Computed values

Within LC-ωPBE-D3(BJ)/SMD//B3LYP-D4, Ga–As bond cleavage in Ga(OH)₂(H₂O)-AsH₂ (a cluster model of GaAs) by HF in aqueous solution (2 additional explicit water molecules, 1 M etchant, pathway in which the metal first binds the incoming group) (remark: this method missed its lab check; the change with temperature is unreliable; the metal has fewer neighbors than in many solids, so may react far more easily than its film; the metal may hold too few waters; ωB97M-V's barriers on metals are below measured ones) is found to have a log10 k (Eyring, per bond, k in s⁻¹, 80 °C, 1 M etchant) of 3.6.

The phosphorus recoil atom in cubic GaP (#216) (E_PKA = 17.2 eV, one run, T = 0 K, 144 atoms, CN = 4 (Ga), initial velocity along [0.17 -1 0.01], 48° off the PKA→bonded neighbor vector, impact parameter b = 1.6 Å to Ga 4.2 Å ahead) was studied in r²SCAN (remark: not checked against measurements), where its excess potential energy ΔE_pot over the pristine lattice at the trajectory's highest-energy snapshot equals 13.01 eV.

Within r²SCAN, cerium-doped ZrO₂ in the polar Pca2_1 phase, Ce on 6.25% of cation sites (polar-phase (001) in-plane lattice, ε_∥ = +2%, this phase in its lowest-energy epitaxial orientation, single quasirandom Zr₃₀Ce₂O₆₄ supercell) (remark: not checked against measurements) is found to have a shortest edge length of the pseudo-cubic unit cell of 5.041 Å, a b_pc (a_pc ≤ b_pc ≤ c_pc) of 5.200 Å and a longest cell edge in the pseudocubic setting of 5.411 Å.

Within HSE06 on r²SCAN geometries, an O atom (bonded to 2 In and 1 Ga; 2.10 Å from the defect) at interstitial H (charge -1; as a hydroxyl; nearest metals Ga at 2.5 Å, Ga at 2.5 Å, Ga at 2.8 Å, In at 2.8 Å and In at 3.0 Å) in amorphous InGaZnO_x (In/Ga/Zn molar ratio 1/2/1) (remark: such values missed their lab check; a learned potential made the glass; it may ionize in a larger cell; metals trap two of the electrons, and in HSE06 such forms are almost never as stable as charge +1; includes a lasting rearrangement of the glass; the sign means little, as η is near 1) is found to have a C_Q(¹⁷O) of 5.20 MHz.

Within ωB97M-V/C-PCM//B3LYP-D4, Si–N bond cleavage in Si(CH₃)(NH₂)₂-NHSiH₃ (SiCN cluster model) by two HF molecules in aqueous solution (associative route in 1 M pre-associated etchant with 3 extra explicit solvent waters) (remark: this method missed its lab check) is found to have a ΔG_IM4 relative to the sum of the isolated reactants (adduct, T = 25 °C) of -47.0 kJ/mol, a Gibbs free energy of TS5 (H transfer) relative to the separated reactants at 25 °C of -39.6 kJ/mol, a Gibbs energy change from the separated reactants to the fifth intermediate (adduct) at 25 °C of -34.5 kJ/mol, a TS6 Gibbs energy vs. free reactants (Si-N bond rupture, 25 °C) of -35.7 kJ/mol and a ΔG(separated reactants → product complex) at 25 °C of -99.6 kJ/mol.

The reaction O-H* + AlMe3 → O-AlMe2* + CH4 (first ligand exchange) on dried amorphous SiO2, with strained, exposed Si and 1.4 free OH per nm² (1.45 nm² cell) was studied in HSE06-D3(BJ)//r²SCAN+rVV10 (remark: r2SCAN+rVV10 missed its lab check on barriers; one patch of a glass that a learned potential made), where its activation energy from the adsorbed state equals 0.40 eV, its saddle-point energy relative to the separated reactants equals -0.67 eV and its reverse reaction barrier relative to the adsorbed product state equals 1.74 eV.

the gas-phase dissociation Mo(NMe2)4⁺ → Mo(NMe2)3 + NMe2⁺ (rearranged) was studied in ωB97M-V//ωB97X-D3(BJ) (remark: not checked against measurements), where its dissociation energy D_0 equals 3.37 eV.

Within RPBE//r²SCAN+rVV10, the etch step (*Ge)2(*GeF)GeF + Br(g) → (*Ge)2GeBrF + *GeF• (Br• breaking the Ge-Ge dimer bond) on mono-F-terminated Ge(100)-(2×1) (one F bonded to each dimer atom) (surface unit cell of 1.28 nm²) (remark: not checked against measurements; without the halogen atom's spin-orbit coupling) is found to have an energy change from the separated reactants to the product of -1.40 eV.

a freestanding Hf₀.₅Zr₀.₅O₂ membrane with (001) faces and 6 cation layers, derived from the monoclinic P21/c polymorph (Hf/Zr planar ordering, 2×1 surface supercell, bare, 2 Dy_Hf and 1 V_O per 53 Å² cell, dopants in the second cation layer at the face that was at the lower vacuum level before doping) was studied in PBEsol on r²SCAN+rVV10 geometries (remark: not checked against measurements), where its solution energy per Dy from bixbyite-type (C-type) Dy₂O₃, precipitating monoclinic HfO₂ equals 0.396 eV per Dy and its Δ(ΔE_vac) on doping (higher minus lower vacuum-level face of the undoped film) equals -0.57 eV.

A C atom (bonded to O and 2 C) of intact adsorbed acetylacetone (enol) on hydroxylated hexagonal La2O3(0001), with 10.0 OH per nm² (coverage 0.83 per nm²) was studied in r²SCAN ΔSCF on r²SCAN+rVV10 geometries (remark: not checked against measurements; one of several forms of this termination; the surface is metastable, as it has a lower form; at best metastable, as a reacted form is lower; a bond of the surface opens; a little less sure, as it converged slowly), where its ΔE_b(C 1s) relative to the C site in an isolated Hacac molecule bonded to O and 2 C (non-H neighbors at 1.31, 1.38 and 1.49 Å) equals -2.90 eV and its final-state (screening) part of the C 1s shift (relative to C bonded to O and 2 C in gaseous Hacac, 1.31, 1.38 and 1.49 Å from its heavy neighbours) equals -1.25 eV.

Within rev-vdW-DF2, H₂(ads) → 2 H(ads) on Ru(0001) with 11.8 preadsorbed F atoms per nm² (1.02 nm² surface supercell) is found to have a d(H–H) at the saddle point for the bond being cleaved of 1.89 Å, a transition-state imaginary-mode wavenumber with immobile slab atoms, sign dropped of 46 1/cm, a net atomic Bader charges summed over the adsorbate in the transition state of -0.10 e and a zero-point energy contribution to the forward activation barrier of 0.01 eV.

The reaction O-SnI3* + H2O → O-SnI2(OH)* + HI (co-reactant's ligand exchange; following O-H* + SnI4 → O-SnI3* + HI; the grafted Sn is bonded to two O of the surface; one surface proton has also moved) on hydroxylated ZnO (wurtzite) (0001), 5.6 bridging OH/nm^2 (surface cell area 1.08 nm²) was studied in transition-state theory on ωB97M-V//r²SCAN+rVV10 (remark: r2SCAN+rVV10 missed its lab check on barriers; other bonds change too; the barrier may be largely the molecule's release from another site; the polar slab has an unscreened field; the saddle may be that of another motion), where its log10 of the gas-surface reaction rate in s⁻¹ per free site at a reactant gas pressure of 1 Torr and 300 °C equals -11.1, its log10 of the gas-surface reaction rate in s⁻¹ per free site at a reactant gas pressure of 1 Torr and 400 °C equals -9.1, its log k (base 10, s⁻¹) referenced to the adsorbed state, T = 100 °C equals -23.7, its log k (base 10, s⁻¹) referenced to the adsorbed state, T = 200 °C equals -15.9, its log k (base 10, s⁻¹) referenced to the adsorbed state, T = 300 °C equals -10.7 and its log k (base 10, s⁻¹) referenced to the adsorbed state, T = 400 °C equals -7.1.

An N atom (bonded to 3 Si at 1.66 to 1.85 Å; 1.7 Å from the defect's centre; 3.6 Å into the amorphous Si3N4 from the interface at the N face (000-1) of GaN) at a Si dangling bond (backed by three N) (charge +1; 4.9 Å into the amorphous Si3N4 from the interface at the N face (000-1) of GaN) in a stack of Si₃N₄/GaN system (polar GaN orientations) was studied in PBEsol ΔSCF on HSE06 geometries (remark: atoms' shifts narrowly missed their lab check; one small model of the interface), where its defect-induced shift in the N 1s binding energy of the same atom equals 1.04 eV, its initial-state term of ΔE_B(N 1s) relative to the same atom in the defect-free model equals 1.16 eV and its final-state contribution to the N 1s core-level shift relative to the same atom without the defect equals -0.12 eV.

Within LC-ωPBE-D3(BJ)/SMD//B3LYP-D4, the aqueous oxidation of the Si-H bond of Si(CH3)3-H (a cluster model of hydrogen-rich SiC or SiCO) by HO2⁻ (3 further explicit waters, etchant at 1 mol/L, multistep oxidation) (remark: this method missed its lab check) is found to have a Gibbs free energy of association of the separated reactants into the reactant complex at 25 °C of 17.0 kJ/mol, a G(TS1) − G(separated reactants) for Si–O bond formation with H transfer at 25 °C of 107.4 kJ/mol, a free-energy difference at 25 °C (first intermediate, an adduct, minus separated reactants) of 97.2 kJ/mol, a ΔG of TS2 vs. separated reactants (Si–H cleavage, 25 °C) of 102.0 kJ/mol, a ΔG(separated reactants → Int2) at 25 °C, with the bond cleaved and a new substituent on the central atom of 41.2 kJ/mol and a ΔG_TS3 (relative to separated reactants, H-O formation, O-O cleavage, T = 25 °C) of 135.8 kJ/mol.

Within HSE06 on r²SCAN geometries, an O atom (of a hydroxyl; neighbours Ga at 1.93 Å (which has 5 O), In at 2.14 Å (6 O); H at 0.977 Å; 0.98 Å from the defect) at interstitial H (charge -1; as a hydroxyl; nearest metals In at 2.6 Å, Ga at 2.6 Å, In at 2.7 Å, Ga at 2.8 Å and In at 2.8 Å) in amorphous InGaZnO_x (In/Ga/Zn molar ratio 2/3/1) (remark: such values missed their lab check; a learned potential made the glass; metals trap two of the electrons, and in HSE06 such forms are almost never as stable as charge +1; includes a lasting rearrangement of the glass) is found to have a C_Q(¹⁷O) of -6.03 MHz and a quadrupolar asymmetry parameter η_Q of 0.78.

K_i in amorphous Ru₄₆W₂₈N₂₆ (inserted into the largest voids, then relaxed, average over sites) was studied in r²SCAN (remark: not checked against measurements; a learned potential made the glass), where its solution energy relative to bulk K equals 1.20 eV.

An O atom (bonded to 2 In and 2 Zn; 3.15 Å from the defect) at an O vacancy (charge +2; the missing O was bonded to 1 Ga and 3 Zn; nearest metals Zn at 2.3 Å, Zn at 2.4 Å, Zn at 2.6 Å, Ga at 3.0 Å and Zn at 3.4 Å) in amorphous InGaZnO_x (In/Ga/Zn molar ratio 2/1/3) was studied in LAK on r²SCAN geometries (remark: such values missed their lab check; a learned potential made the glass), where its C_Q(¹⁷O) equals 3.83 MHz.

Cleavage along a (001) plane doped with Mn at Mo sites in tetragonal MoSi₂ (#139) (C11b-type structure, Mn coverage 2.44 nm⁻² (1 per 4 in-plane primitive cells), neutral supercell, cut across a 1.33 Å interplanar gap, both faces Si-terminated) was studied in PBEsol on rescaled r²SCAN geometries (remark: not checked against measurements; may be of another magnetic state), where its segregation energy per Mn atom from the bulk to the relaxed fracture surface (negative for an embrittler) equals -0.52 eV, its relative change in relaxed cleavage energy compared with the pristine crystal equals -3.9 % and its relaxed W_sep (total for the two surfaces) equals 5.07 J/m^2.

The metal atom (of those within 4 Å) whose 1s level changes most at interstitial H (charge +1) in amorphous In-Ga-Zn oxide (In:Ga:Zn = 3:1:2) was studied in r²SCAN (remark: such values missed their lab check; a learned potential made the glass; some sites include a lasting rearrangement of the glass), where its mean absolute ⁶⁷Zn quadrupolar coupling constant C_Q over 11 sites where that atom is Zn equals 21.9 MHz, its ⁶⁷Zn C_Q magnitude (min of 11 Zn sites) equals 8.0 MHz, its maximum absolute nuclear quadrupole coupling constant C_Q of zinc-67 among 11 sites where that atom is zinc equals 27.6 MHz, its standard deviation (1σ) of the magnitude of the ⁶⁷Zn quadrupolar coupling constant C_Q over 11 Zn sites equals 5.7 MHz, its mean abs(C_Q) of ⁶⁷Zn over 7 sites coordinated by 4 O equals 23.7 MHz and its mean abs(C_Q) of ⁶⁷Zn over 4 sites coordinated by 5 O equals 18.7 MHz.

the exchange reaction SnH₂Cl₂(g) + BH₃(g) → SnH₃Cl(g) + BH₂Cl(g) was studied in transition-state theory with Eckart tunneling on r²SCAN-D4//ωB97X-D3(BJ) (remark: not checked against measurements; overstated, as the saddle lies below the reactants), where its log₁₀[k_∞(100 °C)/(cm³ molec⁻¹ s⁻¹)] equals -11.9, its log₁₀[k_∞(200 °C)/(cm³ molec⁻¹ s⁻¹)] equals -12.2, its log₁₀[k_∞(300 °C)/(cm³ molec⁻¹ s⁻¹)] equals -12.3 and its log₁₀[k_∞(400 °C)/(cm³ molec⁻¹ s⁻¹)] equals -12.4.

a 6-layer stack of BN in Ab Ca Bc Ca Ab Bc stacking (site letters run upward through the stack, cations lowercase and anions uppercase) was studied in HSE06 on r²SCAN+rVV10 geometries (remark: not checked against measurements), where its valence band edge vs. the vacuum level above the top surface (at 0.98 of the way along Γ→K) equals -6.326 eV, its layer-projected weight of the valence band maximum (VBM) on layer 1 from the bottom equals 0.00 %, its layer-projected weight of the valence band maximum (VBM) on layer 2 from the bottom equals 4 %, its layer-projected weight of the valence band maximum (VBM) on layer 3 from the bottom equals 93 %, its layer-projected weight of the valence band maximum (VBM) on layer 4 from the bottom equals 3 % and its layer-projected weight of the valence band maximum (VBM) on layer 5 from the bottom equals 0.00 %.

Within r²SCAN, Mg_Si at the C core of the 90° Shockley partial dislocation in cubic SiC (#216) (Burgers vector 1/6⟨112⟩, line along ⟨110⟩, glide plane (111), core structure: glide set, with the double-period reconstruction, one defect per 12.3 Å of line) (remark: this method missed its lab check in Si) is found to have a binding energy to the dislocation (positive = attractive) for a mid-gap Fermi level, charge state 0 at the core and -1 in the bulk of 1.55 eV, a defect–dislocation interaction energy at defect charge q = 0, with attraction counted as positive of 1.88 eV, a defect–dislocation interaction energy at defect charge q = -1, with attraction counted as positive of 1.50 eV and a defect–dislocation interaction energy at defect charge q = -2, with attraction counted as positive of 1.10 eV.

Within r²SCAN with HSE06 band edges, silver in an interstitial position (Agᵢ) in inverse spinel Zn₂SnO₄ (#91) (remark: a lower state may be missing; less sure for a partly filled d or f shell; the host's gap may be too narrow) is found to have a transition level ε(2+/1+) measured from the VBM of 1.14 eV and a transition level ε(2+/1+) measured down from the CBM of 2.13 eV.

Within HSE, interstitial O in amorphous InGaZnO4 (cooled at 270 K/ps) (at a site where it rests at charge 0 as a peroxide ion, with O bonded to Ga at 1.98 Å, Ga at 2.12 Å, and O bonded to In at 2.09 Å, In at 2.22 Å, Fermi level at the conduction band minimum, against ½O2) (remark: a learned potential made the glass; not checked against measurements, and a related check on crystals missed; one site in one model; includes a lasting rearrangement of the glass) is found to have an E^f (q = -2) of -1.75 eV.

The nitrogen-vacancy pair (Nᵢ–V_Al) in tetragonal Al₃Ta (#139) (V_Al at Wyckoff 4d, D0₂₂ (Al3Ti-type)) was studied in r²SCAN (remark: not checked against measurements), where its ΔE_f relative to the most stable N site (Al-rich limit set by E_f = 0 for a native defect) equals 2.84 eV, its ΔE_f relative to the most stable N site (Ta-rich limit set by E_f = 0 for a native defect) equals 0.62 eV and its formation energy above that of the most favorable N site, for chemical potentials at the middle of their allowed range equals 1.19 eV.

An O atom (bonded to 2 In and 1 Ga; 3.91 Å from the defect) at interstitial H (charge +1; as a hydroxyl; nearest metals Ga at 2.2 Å, Ga at 2.4 Å, Ga at 2.5 Å, In at 2.9 Å and Ga at 3.3 Å) in amorphous In-Ga-O with In:Ga = 1:2 was studied in r²SCAN (remark: not checked against measurements; a learned potential made the glass; without the cell's charged background, about 0.2 eV higher per unit of positive charge; with the core hole its sign may differ), where its ΔE_B(O 1s, initial state) with respect to the pristine-film O average equals 0.55 eV and its O 1s binding energy shift without final-state effects, relative to the same atom in the absence of the defect equals 0.31 eV.

Within r²SCAN+rVV10, a W adatom on bare IrO₂(110) (non-reacted adsorption configuration) (remark: this method missed its lab check; may include a change of the surface itself; rests on an intact structure that is metastable against reacting with the surface; the thin slab distorts) is found to have an E_bind vs. free atom (> 0 if bound) of 6.88 eV.

The germanium-sulfur pair (Ge_Al–S_N) in AlN (most favourable atomic arrangement for each defect charge) was studied in r²SCAN (remark: not checked against measurements), where its ΔV_rel (q = -1, E_F = E_V) equals 22.1 Å³, its relaxation volume in charge state -1 with the Fermi level at the conduction band minimum equals 15.3 Å³, its rate of change of the formation energy with equibiaxial tensile strain in (001), charge -1, Fermi level at the top of the valence band equals -445 meV/%, its rate of change of the formation energy with uniaxial-stress tensile strain along [100], q = -1, Fermi energy at the valence band edge, lowest value over orientations equals -171 meV/% and its upper limit over orientations of the formation energy vs. tensile strain slope, uniaxial stress along [100], charge -1, Fermi energy at the valence band edge equals -134 meV/%.

Within harmonic transition-state theory on RPBE//rev-vdW-DF2, the reaction Rh(acac)(cod)* → Rh(cod)* + acac* on Rh(211) precovered with 11.2 H per nm² (1.78 nm² cell, acac: acetylacetonate, cod: 1,5-cyclooctadiene) (remark: any barrier to entering the layer is left out; only an estimate, as no saddle converged; may be too fast, as any rise to the separated fragments isn't counted) is found to have a log₁₀ of the reaction probability per gas-surface collision at 300 °C, without blocking by the layer of -18.5.

tetragonal (P42/nmc) ZrO₂:Gd with Gd at a cation-site fraction of 12.5% and compensating V_O at an O-site fraction of 3.12% (polar-phase (001) in-plane lattice, ε_∥ = +2%, this phase in its lowest-energy epitaxial orientation, single quasirandom Zr₂₈Gd₄O₆₂ supercell) was studied in HSE06 on r²SCAN+rVV10 geometries (remark: the same calculation in r2SCAN+rVV10 missed its lab check; a more distorted form of the stress-free polar phase is lower; the tetragonal cell is distorted, and is tetragonal only on average), where its ΔE relative to the polar Pca2_1 film equals -31.3 meV per formula unit.

V_As near the In₀.₅Al₀.₅As/In₀.₅Ga₀.₅As(001) interface, with the In₀.₅Al₀.₅As pseudomorphic (3.7 Å into In₀.₅Ga₀.₅As from interface 1, local environment 2 Ga + 2 In) was studied in HSE (remark: one site in one model; one charge is only metastable; this method missed its lab check), where its thermodynamic charge-state transition energy (+2/+1) from the valence band top of In₀.₅Al₀.₅As equals -0.36 eV, its E_c − E(+2/+1), In₀.₅Al₀.₅As equals 1.69 eV, its thermodynamic charge-state transition energy (+1/0) from the valence band top of In₀.₅Ga₀.₅As equals 0.78 eV, its E_c − E(+1/0), In₀.₅Ga₀.₅As equals -0.27 eV, its thermodynamic charge-state transition energy (+1/0) from the valence band top of In₀.₅Al₀.₅As equals 1 eV and its E_c − E(+1/0), In₀.₅Al₀.₅As equals 0.33 eV.

Within ωB97X-D3(BJ), gaseous Sb(NHMe)3⁻ (doublet, anion of: tris(methylamido)antimony) (remark: the ion is at best metastable) is found to have an energy of zero-point vibrations of 4.341 eV.